Calculated properties

1. t-HfO<sub>2</sub> (001) with a barium oxide (100) overlayer: r2SCAN+rVV10 work of separation W<sub>sep</sub> 0.924 J/m^2, minimum interfacial distance 1.94 angstrom, interface dipole potential -2.16 eV
2. zinc diphosphide (001) with an AuSn (10-11) overlayer: r2SCAN+rVV10 (remark: this method failed a lab check: work of separation) work of separation W<sub>sep</sub> 0.887 J/m^2
3. scandium trialuminide (111) with a Nb<sub>3</sub>Si (110) overlayer: r2SCAN+rVV10 work of separation W<sub>sep</sub> 3.70 J/m^2, minimum interfacial distance 2.77 angstrom, contact potential difference Φ(Nb<sub>3</sub>Si) − Φ(ScAl<sub>3</sub>) 0.267 eV
4. indium arsenide (110) with a hafnium tritelluride (101) overlayer, lattice match 2: r2SCAN+rVV10 (remark: this method failed a lab check: work of separation) work of separation W<sub>sep</sub> 0.388 J/m^2